{"compound": "Pt7Ga2Sn", "space_group": "I4/mmm", "method": "r2SCAN meta-GGA", "spectral extent of optical hyperbolicity [eV]": 0.00, "average interband dielectric loss factor ε″ over the 800–2500 nm band": 50}
{"compound": "Ca₂LaNi₆Zn₉", "space_group": "P6/mmm, No. 191", "method": "r2SCAN meta-GGA", "mean Bader charge on calcium atoms [e]": 1.39, "mean Bader charge on lanthanum atoms [e]": 1.28, "mean Bader charge on nickel atoms [e]": -0.52, "mean Bader charge on zinc atoms [e]": -0.11}